At the DFT-r2SCAN level, Co2CuGe2 [Pmma, no. 51] shows a ratio of the two largest principal plasma energies (smaller/larger) of 0.64, a solar absorptance of a flat surface of 47 %, a visible light transmission (VLT) at 10 nm film thickness of 34 %, a plasmonic figure of merit −ε′/ε″ at 633 nm of 0.00, a reflectance R at λ = 633 nm of 45 % and a variation of reflectance R with polarisation at 633 nm of 5 points.

At the DFT-r2SCAN level, Nd4GeTe3 [I4/mmm] shows a ratio of the two largest principal plasma energies (smaller/larger) of 1, a solar absorptance of a flat surface of 61 %, a visible light transmission (VLT) at 10 nm film thickness of 50 %, a plasmonic figure of merit −ε′/ε″ at 633 nm of 0.00, a reflectance R at λ = 633 nm of 28 % and a variation of reflectance R with polarisation at 633 nm of 10 points.

At the r2SCAN+rVV10 level, Cu2ZnSnTe3Se [Cm] (remark: only rough, in a semimetal) shows a ratio of the two largest principal plasma energies (smaller/larger) of 0.73.

According to r2SCAN+rVV10, Zr2ZnAl3 [R-3m, no. 166] has a ratio of the two largest principal plasma energies (smaller/larger) of 1, a solar absorptance of a flat surface of 45 %, a visible light transmission (VLT) at 10 nm film thickness of 19 %, a plasmonic figure of merit −ε′/ε″ at 1550 nm of 0.00, a reflectance R at λ = 1550 nm of 58 % and a variation of reflectance R with polarisation at 1550 nm of 5 points.

According to DFT-r2SCAN, Ge2Te3 [P-31m] has a ratio of the two largest principal plasma energies (smaller/larger) of 1, a solar absorptance of a flat surface of 58 %, a plasmonic figure of merit −ε′/ε″ at 1550 nm of 0.00, a reflectance R at λ = 1550 nm of 49 % and a variation of reflectance R with polarisation at 1550 nm of 8 points.

At the DFT-r2SCAN level, TmTaC2 [R-3m, no. 166] shows a ratio of the two largest principal plasma energies (smaller/larger) of 0.98, a solar absorptance of a flat surface of 50 %, a visible light transmission (VLT) at 200 nm film thickness of 0.00 %, a plasmonic figure of merit −ε′/ε″ at 555 nm of 0.00, a reflectance R at λ = 555 nm of 47 % and a variation of reflectance R with polarisation at 555 nm of 6 points.

At the DFT-r2SCAN level, PuIn [P4/mmm] shows a ratio of the two largest principal plasma energies (smaller/larger) of 1, a solar absorptance of a flat surface of 39 %, a visible light transmission (VLT) at 10 nm film thickness of 22 %, a plasmonic figure of merit −ε′/ε″ at 300 nm of 0.28, a reflectance R at λ = 300 nm of 49 % and a variation of reflectance R with polarisation at 300 nm of 12 points.

According to DFT-r2SCAN, XA-type Fe2CoSi has a ratio of the two largest principal plasma energies (smaller/larger) of 1, a solar absorptance of a flat surface of 43 %, a visible light transmission (VLT) at 10 nm film thickness of 14 %, a plasmonic figure of merit −ε′/ε″ at 633 nm of 0.00, a reflectance R at λ = 633 nm of 61 % and a variation of reflectance R with polarisation at 633 nm of 0 points.

At the DFT-r2SCAN level, KCuMnSe3 [P21/m] shows a ratio of the two largest principal plasma energies (smaller/larger) of 0.68, a solar absorptance of a flat surface of 70 %, a visible light transmission (VLT) at 10 nm film thickness of 56 %, a plasmonic figure of merit −ε′/ε″ at 633 nm of 0.00, a reflectance R at λ = 633 nm of 25 % and a variation of reflectance R with polarisation at 633 nm of 11 points.

At the DFT-r2SCAN level, SrPd2Sb2 [P4/nmm] shows a ratio of the two largest principal plasma energies (smaller/larger) of 1, a solar absorptance of a flat surface of 39 %, a visible light transmission (VLT) at 10 nm film thickness of 57 %, a plasmonic figure of merit −ε′/ε″ at 633 nm of 0.87, a reflectance R at λ = 633 nm of 62 % and a variation of reflectance R with polarisation at 633 nm of 4 points.

At the r2SCAN+rVV10 level, Ta3Mo3N4 [P4mm, no. 99] shows a ratio of the two largest principal plasma energies (smaller/larger) of 1, a solar absorptance of a flat surface of 43 %, a visible light transmission (VLT) at 10 nm film thickness of 25 %, a plasmonic figure of merit −ε′/ε″ at 1550 nm of 0.51, a reflectance R at λ = 1550 nm of 72 % and a variation of reflectance R with polarisation at 1550 nm of 29 points.

According to DFT-r2SCAN, Hf3GaN [Cmcm] has a ratio of the two largest principal plasma energies (smaller/larger) of 0.60, a solar absorptance of a flat surface of 48 %, a visible light transmission (VLT) at 200 nm film thickness of 0.00 %, a plasmonic figure of merit −ε′/ε″ at 555 nm of 0.00, a reflectance R at λ = 555 nm of 49 % and a variation of reflectance R with polarisation at 555 nm of 4 points.

According to r2SCAN+rVV10, Sc2NiSi [P21/m, no. 11] has a ratio of the two largest principal plasma energies (smaller/larger) of 0.51, a solar absorptance of a flat surface of 44 %, a visible light transmission (VLT) at 10 nm film thickness of 27 %, a plasmonic figure of merit −ε′/ε″ at 633 nm of 0.10, a reflectance R at λ = 633 nm of 54 % and a variation of reflectance R with polarisation at 633 nm of 4 points.

At the r2SCAN+rVV10 level, Zr3ZnN [Cmcm, no. 63] shows a ratio of the two largest principal plasma energies (smaller/larger) of 0.54, a solar absorptance of a flat surface of 47 %, a visible light transmission (VLT) at 10 nm film thickness of 26 %, a plasmonic figure of merit −ε′/ε″ at 633 nm of 0.00, a reflectance R at λ = 633 nm of 55 % and a variation of reflectance R with polarisation at 633 nm of 3 points.

According to DFT-r2SCAN, Zr5Sn3B [P63/mcm, no. 193] has a ratio of the two largest principal plasma energies (smaller/larger) of 0.49, a solar absorptance of a flat surface of 49 %, a visible light transmission (VLT) at 10 nm film thickness of 21 %, a plasmonic figure of merit −ε′/ε″ at 633 nm of 0.00, a reflectance R at λ = 633 nm of 49 % and a variation of reflectance R with polarisation at 633 nm of 3 points.

At the DFT-r2SCAN level, ScFeGe [P-62m] (remark: only rough, in a semimetal) shows a ratio of the two largest principal plasma energies (smaller/larger) of 0.74.

At the r2SCAN+rVV10 level, AgCu2SbTe4 [I-42m, no. 121] (remark: only rough, in a semimetal) shows a ratio of the two largest principal plasma energies (smaller/larger) of 1.

According to r2SCAN+rVV10, Ni8Ge [I4/mmm, no. 139] has a ratio of the two largest principal plasma energies (smaller/larger) of 0.96, a solar absorptance of a flat surface of 30 %, a visible light transmission (VLT) at 10 nm film thickness of 22 %, a plasmonic figure of merit −ε′/ε″ at 633 nm of 0.57, a reflectance R at λ = 633 nm of 67 % and a variation of reflectance R with polarisation at 633 nm of 2 points.

At the DFT-r2SCAN level, LiCu2Au8 [C2/m] shows a ratio of the two largest principal plasma energies (smaller/larger) of 0.95, a solar absorptance of a flat surface of 23 %, a plasmonic figure of merit −ε′/ε″ at 1064 nm of 3.01, a reflectance R at λ = 1064 nm of 92 % and a variation of reflectance R with polarisation at 1064 nm of 4 points.

According to DFT-r2SCAN, V3P [P42/n] has a ratio of the two largest principal plasma energies (smaller/larger) of 1, a solar absorptance of a flat surface of 39 %, a visible light transmission (VLT) at 10 nm film thickness of 17 %, a plasmonic figure of merit −ε′/ε″ at 633 nm of 0.02, a reflectance R at λ = 633 nm of 59 % and a variation of reflectance R with polarisation at 633 nm of 5 points.

At the DFT-r2SCAN level, CuAlOTe [P4/nmm, no. 129] shows a ratio of the two largest principal plasma energies (smaller/larger) of 1, a solar absorptance of a flat surface of 47 %, a visible light transmission (VLT) at 10 nm film thickness of 49 %, a plasmonic figure of merit −ε′/ε″ at 633 nm of 0.00, a reflectance R at λ = 633 nm of 30 % and a variation of reflectance R with polarisation at 633 nm of 6 points.

At the DFT-r2SCAN level, BiMn2O6 [P-31m, no. 162] shows a ratio of the two largest principal plasma energies (smaller/larger) of 0.88, a solar absorptance of a flat surface of 73 %, a visible light transmission (VLT) at 10 nm film thickness of 68 %, a plasmonic figure of merit −ε′/ε″ at 633 nm of 0.00, a reflectance R at λ = 633 nm of 20 % and a variation of reflectance R with polarisation at 633 nm of 0 points.

At the DFT-r2SCAN level, NaMg4Ga [Pmma, no. 51] shows a ratio of the two largest principal plasma energies (smaller/larger) of 0.84, a solar absorptance of a flat surface of 29 %, a visible light transmission (VLT) at 10 nm film thickness of 19 %, a plasmonic figure of merit −ε′/ε″ at 300 nm of 2.54, a reflectance R at λ = 300 nm of 78 % and a variation of reflectance R with polarisation at 300 nm of 9 points.

According to DFT-r2SCAN, Fe5Al4 [I4/mmm, no. 139] has a ratio of the two largest principal plasma energies (smaller/larger) of 0.87, a solar absorptance of a flat surface of 39 %, a visible light transmission (VLT) at 10 nm film thickness of 26 %, a plasmonic figure of merit −ε′/ε″ at 633 nm of 0.14, a reflectance R at λ = 633 nm of 53 % and a variation of reflectance R with polarisation at 633 nm of 5 points.